First-principles data

formula; space group; method; remark; photon energy at which the absorption coefficient reaches 1 μm⁻¹ [eV]
SrLi₄P₂; R-3m, No. 166; r2SCAN+rVV10 with independent particles and r2SCAN+rVV10's gap, where absorption reaches 1 per μm; by direct transitions alone, 1.10 eV above the indirect gap; 2.45
alpha-GeTe; -; an independent-particle absorption spectrum (r2SCAN, shifted to HSE06's gap); by direct transitions alone, 0.20 eV above the indirect gap; 1.00